Simulation summary

Crystal; Symmetry; System; Method; ΔH_f [eV per atom]; experiment
monoclinic CrAsTe3; P21/m, monoclinic; -; r2SCAN+rVV10; -0.24; -
Ba3Ir(CN)3; P63/m; -; DFT (r2SCAN); -0.78; -
orthorhombic TiCl3; Pmmn, orthorhombic; ISPIN = 1; r2SCAN+rVV10; -1.97; TiCl3 (phase not stated): formation enthalpy = -165 kcal/mol, or -1.79 eV/atom (298 K)
ZrMnGe; P-62m; -; DFT (r2SCAN); -0.71; -
orthorhombic Fe2OF4; Amm2, orthorhombic; -; r2SCAN+U; -2.35; -
monoclinic CuTiO3; Cc, monoclinic; -; r2SCANh; -2.28; -
monoclinic CsAgAu2S2; C2/m, monoclinic; -; DFT (r2SCAN); -0.57; -
tetragonal CdFeIn2Cl4; I-4, tetragonal; -; r2SCAN+rVV10; -0.81; -